Computed values

Formula, Space group, System, Functional, Remark, Result
monoclinic O2Zr, P21/c, "chlorine on the oxygen site complexed with calcium on the zirconium site, charge -2, spin 1/2, on the O site with 3 Zr at a mean 2.09 Å, about C1 symmetry, nucleus: Cl with 2 Zr at 2.44 to 2.47 Å, 3 O at 2.62 to 2.78 Å and 1 Ca at 2.66 Å, part of the defect, 2.47 Å from the atom with the most spin", PBEsol on HSE06 geometries, the isotropic part lacks core polarization; in a test radical the isotropic part was over 25% off the all-electron value, isotropic ³⁵Cl hyperfine coupling a -1.55 MHz; axial ³⁵Cl hyperfine coupling b (A∥ = a + 2b) -0.35 MHz
alpha-Al2O3, -, "zirconium on the aluminum site complexed with zirconium on the aluminum site, charge +1, spin 1/2, about D3 symmetry, nucleus: Al with 6 O at 1.83 to 2.01 Å, 3.51 Å from the atom with the most spin, mean of 6 alike", r2SCAN on HSE06 geometries, -, quadrupole coupling eQVzz/h of ²⁷Al -3.57 MHz; net spin on the atom (in its Voronoi cell) 0.001 electrons
"Mn-substituted 2H-MoSe2 (P63/mmc, 4.17% of Mo replaced, N_Mn = 6.7×10²⁰ cm⁻³)", -, "bulk layered crystal, periodic array of neutral dopants, at the undoped r2SCAN+rVV10 lattice, site symmetry mm2, no spin-orbit coupling", r2SCAN on r2SCAN+rVV10 geometries, "not checked against measurements; another form is close in energy, and other methods may prefer it", energy of the conduction valley at 0.25 of the way from K to H relative to the band edge (undoped host) 0.179 eV; change on doping in the energy of the conduction valley at 0.25 of the way from K to H relative to the band edge 0.020 eV; depth of the valence valley at K below the valence band edge (undoped host) 0.322 eV
amorphous oxide of In and Zn in the atomic ratio 1:5, -, "O atom (bonded to 1 In and 3 Zn; 2.53 Å from the defect) at an O vacancy (charge +2; the missing O was bonded to 1 In and 3 Zn; nearest metals Zn at 1.7 Å, Zn at 1.9 Å, Zn at 2.5 Å, In at 2.7 Å and Zn at 3.3 Å)", r²SCAN, "not checked against measurements; a learned potential made the glass; includes a lasting rearrangement of the glass; without the cell's charged background, about 0.2 eV higher per unit of positive charge; with the core hole its sign may differ", initial-state O 1s binding-energy shift (relative to its element's mean in the defect-free film) 0.53 eV; initial-state O 1s binding-energy shift (relative to the same atom without the defect) 0.11 eV
amorphous In-Ga-Zn oxide (In:Ga:Zn = 1:1:2), -, "O atom (neighbours Zn at 1.90 Å (which has 4 O), Zn at 2.02 Å (4 O), In at 2.11 Å (6 O), In at 2.20 Å (6 O)), defect-free, quenched sample 7, 1 eV broadening, energy scale calibrated to ZnO's measured peak", r2SCAN with a full core hole, such values missed their lab check; a learned potential made the glass, onset of the O K-edge absorption (where the cross-section reaches 0.25 Mb) 532.14 eV; centroid of the O K-edge absorption (over 528 to 548 eV) 538.52 eV; peak energy of the O K-edge absorption (1st of 2 peaks) 533.7 eV; peak energy of the O K-edge absorption (2nd of 2 peaks) 538.2 eV
"Sc/P co-substituted Pca2₁ HfO2 (Sc on 6.25% of cation sites, P on 6.25% of cation sites)", -, "stress-free, one quasi-random Hf28Sc2P2O64 cell", PBEsol, not checked against measurements, lattice constant a 5.264 Å; lattice constant b 4.999 Å; lattice constant c 5.039 Å
α-cristobalite SiO2(101) with 4.9 Cl per nm², -, "etch step (*O)3SiCl + HCl(g) + H2O(g) → (*O)2SiCl2 + *OH + H2O(g) (HCl breaking the Si-O back bond, with H2O as the proton's relay), 1.63 nm² cell", transition-state theory on HSE06-D3(BJ)//r2SCAN+rVV10, r2SCAN+rVV10 missed its lab check on barriers; the products lie above the transition state, "log10 of the rate constant of crossing the barrier in s⁻¹ (from the adsorbed state, 25 °C) -16.8; log10 of the rate constant of crossing the barrier in s⁻¹ (from the adsorbed state, 250 °C) -5.0; log10 of the rate constant of crossing the barrier in s⁻¹ (from the adsorbed state, 600 °C) 1.2"
"β-Si3N4(0001) (NH2: 6.0/nm², NH: 6.0/nm²)", -, "reaction N-GaEt2* + NH3 + NH3 → N-GaEt(NH2)* + C2H6 + NH3 (co-reactant's ligand exchange; following N-H* + GaEt3 → N-GaEt2* + C2H6; the grafted Ga is bonded to one N and one NH2 of the surface), 1.50 nm² cell", HSE06-D3(BJ)//r2SCAN+rVV10, r2SCAN+rVV10 missed its lab check on barriers, activation barrier (from the adsorbed state) 1.81 eV; transition-state energy (relative to the separated reactants) 1.00 eV; reverse barrier (from the adsorbed products) 1.85 eV
transition state of the gas-phase abstraction Ru(CH2CHCHCH2)(PhEt) + O → Ru(cyclo[C(CHCH3)CHCHCHCHCH])(CH2CHCHCH2) + OH, -, triplet path; PhEt: ethylbenzene, ωB97X-V, -, C-H distance (breaking bond) 1.33 Å; C-H Mayer bond order (breaking bond) 0.50; O-H distance (forming bond) 1.18 Å; O-H Mayer bond order (forming bond) 0.50
the gas-phase reaction AlMeCl2 + HF → AlMeFCl + HCl, -, -, transition-state theory on ωB97M-V//PBE0-D3(BJ), not checked against measurements; the saddle lies below the separated products; the reactants first form a complex; the barrier from the reactants' complex may be much higher, log10 of the rate per molecule in s⁻¹ under 100 Pa of the co-reactant (200 °C) 6.5; log10 of the rate per molecule in s⁻¹ under 100 Pa of the co-reactant (300 °C) 5.8; log10 of the rate per molecule in s⁻¹ under 100 Pa of the co-reactant (400 °C) 5.4
Co substituting for Sc at the coincidence interface of Al3Sc(111) with Ti-terminated TiN(111), -, "one solute atom per 0.87 nm², matched at 1:4 surface cells, rotated by 0°, TiN strained by -3.4% and -3.4%", PBEsol, "not checked against measurements; an idealized interface, with no sites tried inside the TiN", segregation energy from a substitutional site in bulk Al3Sc (negative if bound) (most stable site) -0.98 eV
Si vacancy near the SiO2/Si0.75Ge0.25(110) interface (Si0.75Ge0.25 strained to Si), -, "0.8 Å into the Si0.75Ge0.25 from interface 2, at a site bonded to 1 O + 3 Si, Fermi level at the VBM of Si0.75Ge0.25, against Si", HISS, one site in one model; not converged with the cell's size; not checked against measurements, formation energy (charge -2) 5.63 eV
amorphous In-Zn oxide (In:Zn = 5:1), -, "In atom (bonded to 7 O; 3.78 Å from the defect) at an O vacancy (charge 0; the missing O was bonded to 3 In and 1 Zn; nearest metals In at 2.1 Å, Zn at 2.1 Å, In at 2.1 Å, In at 2.4 Å and In at 3.8 Å)", LAK on r2SCAN geometries, "such values missed their lab check, which had only other elements; a learned potential made the glass; it may ionize in a larger cell", quadrupole coupling C_Q of ¹¹⁵In -254 MHz
Al–Cl scission step Al(N(CH3)2)2Cl* → Al(N(CH3)2)2* + Cl* on the Al/Cu termination of η2-CuAl(001) (axes b < c < a), -, -, rev-vdW-DF2, this method missed its lab check, activation barrier from the adsorbed reactant 0.95 eV; energy of the transition state relative to the gas-phase reactant -2.28 eV
zinc indium gallium oxide ZnInGaO4, R3m, "In vacancy, ordered model, charge -3, no free-carrier scattering, 1e20 defects/cm³", r2SCAN + T-matrix and Boltzmann transport, "this method missed its lab check on dopants that give free carriers; the defect's scattering is probably a little low; the real, disordered material conducts heat much less well; a lower structure may have been missed; this charge state may not be the stable one", mean phonon-defect scattering rate (1 THz) 3.0 ns⁻¹; mean phonon-defect scattering rate (1.5 THz) 15 ns⁻¹
Ga substituting for Si near the Si3N4/GaN interfaces on both polar faces, -, "1.7 Å into the amorphous Si3N4 from interface 1, the Ga face, (0001), of GaN against Si3N4, at a site bonded to 4 N", r²SCAN, one site in one model; one charge is only metastable; the glass itself may hold the carrier; the same calculation in HSE06 missed its lab check, transition level above valence band of GaN (0/-1) 0.29 eV
amorphous oxide of In and Ga in the atomic ratio 1:2, -, "Ga atom (bonded to 5 O at 1.82 to 2.25 Å), defect-free, quenched sample 8", HSE06 on r2SCAN geometries, such values missed their lab check; a learned potential made the glass, quadrupole coupling C_Q of ⁷¹Ga 23.6 MHz
interstitial O in amorphous In-Ga-Zn oxide (In:Ga:Zn = 3:2:1), -, "at a site where it rests at charge 0 as a peroxide ion, with O bonded to In at 2.28 Å, In at 2.43 Å, In at 2.49 Å, and O bonded to In at 2.14 Å, In at 2.20 Å, In at 2.43 Å, Fermi level at the conduction band minimum, against ½O2", HISS, "a learned potential made the glass; not checked against measurements, and a related check on crystals missed; a single hole may be bound too weakly; one site in one model; a lower form of another sort isn't counted", formation energy (charge -1) -0.50 eV
the aqueous cleavage of the Ta-O bond of TaO(OH)2-OTaO(OH)2 (a cluster model of Ta2O5) by HF, -, "no further explicit waters, etchant at 1 mol/L, a path on which the metal first binds the new group", r2SCAN-D4/SMD//B3LYP-D4, "this method missed its lab check; includes the metal's uptake of water; the metal may hold too few waters; forms with a further bridge, which can be much lower, were left out", "Gibbs energy of the reactant complex relative to the separated reactants (25 °C) -10.9 kJ/mol; Gibbs energy of the first transition state relative to the separated reactants (Ta-F forms and H transfer, 25 °C) -11.2 kJ/mol; Gibbs energy of the intermediate relative to the separated reactants (with the bond whole and a new group other than water on the metal, 25 °C) -73.2 kJ/mol; Gibbs energy of the second transition state relative to the separated reactants (Ta-O breaks, 25 °C) -5.8 kJ/mol; Gibbs energy of the product complex relative to the separated reactants (25 °C) -21.6 kJ/mol"
amorphous oxide of Ga and Zn in the atomic ratio 1:1, -, "O atom (bonded to 3 Ga at 1.85 to 1.95 Å), defect-free, quenched sample 7", HSE06 on r2SCAN geometries, such values missed their lab check; a learned potential made the glass, quadrupole coupling C_Q of ¹⁷O 4.53 MHz
reaction Ru(dmbd)(CO)3* → Ru(CH3C(CH)C(CH2)CH3)(CO)3* + H* on Ru(10-15), -, "dmbd: 2,3-dimethylbutadiene", RPBE//rev-vdW-DF2, this method puts whole depositions too far uphill, reaction energy (each species adsorbed separately) -0.88 eV
amorphous InGaZnO_x (In/Ga/Zn molar ratio 1/4/1), -, "In atom (neighbours O at 2.02, 2.05, 2.10, 2.13 and 2.59 Å; nearest metal Ga at 3.15 Å; 7.07 Å from the defect) at an O vacancy holding one H (charge 0; as H on metal; the missing O was bonded to 1 In, 1 Ga and 1 Zn; nearest metals Zn at 2.3 Å, Ga at 2.4 Å, In at 2.6 Å, Ga at 2.9 Å and Zn at 3.1 Å)", LAK on r2SCAN geometries, not checked against measurements; a learned potential made the glass; the isotropic part lacks core polarization; this form is never the stable one in HSE06, isotropic ¹¹⁵In hyperfine coupling 50.8 MHz; principal ¹¹⁵In hyperfine value (smallest in size) 49.6 MHz; principal ¹¹⁵In hyperfine value (middle in size) 50.0 MHz; principal ¹¹⁵In hyperfine value (largest in size) 52.9 MHz
"H transfer to the surface, Mo((CH3)3CN)2(N(CH3)2)2* → Mo(CH3C(CH2)(CH3)N)((CH3)3CN)(N(CH3)2)2* + H*, on the (110) surface of molybdenum carrying 9.1 preadsorbed CO per nm²", -, 1.75 nm² cell, harmonic transition-state theory on rev-vdW-DF2, "this method missed its lab check on clean surfaces' barriers; the barrier may be far too high, as the path may not begin at the reactant's lowest pose; may be too fast, as any rise to the separated fragments isn't counted", "log10 of the forward rate constant in s⁻¹ (200 °C) -1.4; log10 of the forward rate constant in s⁻¹ (300 °C) 1.4; log10 of the forward rate constant in s⁻¹ (400 °C) 3.4; log10 of the reaction probability per collision from the gas (300 °C, if the layer doesn't block it) -10.2"
the aqueous reaction H3PO4 + Ta(O)(OH)2(NHTa(O)(OH)2) → Ta(O)(OH)2(OP(O)(OH)2) + Ta(O)(OH)2(NH2), -, "undissociated molecules at 1 mol/L in pure water, no explicit solvent", LC-ωPBE-D3(BJ)/SMD//B3LYP-D4, checked against only a few measurements, Gibbs energy of reaction at 25 °C -56.0 kJ/mol
intermediate formed when IrF6 undergoes gas-phase ligand exchange with In(CH3)3 to yield Ir(CH3)F5 and In(CH3)2F, -, "quartet, whose only reacting bonds are the old Ir-F and the new In-F", ωB97X-D3(BJ), -, entropy at 298 K and 1 bar relative to the separated reactants -104.8 J/(mol K); F-In distance (additional bond between the two reactants) 2.27 Å; F-In Mayer bond order (additional bond between the two reactants) 0.26; total Hirshfeld charge on the first reactant's atoms -0.42 e; net spin population on the first reactant's atoms 2.00
hydroxylated (-111)-oriented monoclinic HfO2 surface with 2.3 × 10¹⁴ terminal and 2.3 × 10¹⁴ bridging OH per cm², -, "band of the skeletal bend at Mo bonded to five F and two O (mixed with the skeletal bend at Hf bonded to F and six O; the lower in wavenumber of 2 such; one mode per cell) at the reacting site after the step O-H* + MoF6 → O-MoF5* + HF, 1.3 nm² cell", PBEsol, "not checked against measurements; other bonds also changed, which the equation doesn't show; the product may have lower forms; less sure, as it couples to atoms that were held", "infrared intensity (per cell, field normal to the surface) 1.5 km/mol"
ZnO (P63mc) with Bi on 2.78% of the Zn sites (1.2×10²¹ cm⁻³), -, "periodic array of neutral dopants, at the undoped r2SCAN lattice, no spin-orbit coupling", LAK on r2SCAN geometries, the same calculation in HSE06 missed its lab check, Fermi level above the valence band edge 2.704 eV; rise of the absorption edge 1.377 eV; optical effective mass of the electrons 0.518 m_e; unscreened plasma energy 1.77 eV
gaseous HfCl2(OH), -, name: dichloro(hydroxo)hafnium, binary-encounter-Bethe (BEB) theory on G0W0 levels//ωB97X-D3(BJ), not checked against measurements, peak total electron-impact ionization cross section 13.5 Å²; electron energy at the peak of the ionization cross section 70 eV
SiMe3Cl adsorbed on bare anatase TiO2(001), -, "coverage 0.78 per nm², reacted: split into SiC3H9 (on O) and Cl (on Ti), 1 Si-Cl bond opened", r2SCAN+rVV10, "not checked against measurements; the real surface's reconstruction is left out; the surface is metastable, as it has a lower form; other products may be lower", reactive adsorption energy from the gas (negative if exothermic) -2.40 eV
Si, Fd-3m, "cleavage through a sheet of As on Si sites in the (111) plane, 7.8 As per nm² or 1 per primitive cell of the plane, neutral cell, cut between atomic planes 2.36 Å apart", r²SCAN, not checked against measurements; the guests' form in the crystal is probably only metastable, change in the rigid work of separation per As atom (from the pure crystal's) -2.04 eV; peak traction (in rigid separation) 7.35 GPa; relative change in the peak traction (from the pure crystal's) -66.9 %
an O vacancy in amorphous Sn-Zn oxide (Sn:Zn = 1:1), -, -, DD-PBE0, "a learned potential made the glass; leaves out levels buried in the valence band; some of its traps are shallow in r2SCAN, and may ionise in a larger cell", standard deviation over sites of the filled Kohn-Sham defect level (charge 0) 0.48 eV
amorphous In-Ga-Zn oxide (In:Ga:Zn = 1:1:4), -, "Zn atom (bonded to 4 O; to 5 O without the defect; 2.33 Å from the defect) at interstitial H (charge +1; as a hydroxyl; nearest metals Zn at 2.3 Å, Ga at 2.4 Å, Zn at 2.5 Å, Ga at 2.6 Å and Zn at 3.1 Å)", LAK on r2SCAN geometries, "such values missed their lab check; a learned potential made the glass; includes a lasting rearrangement of the glass; the sign means little, as η is near 1", quadrupole coupling C_Q of ⁶⁷Zn -10.0 MHz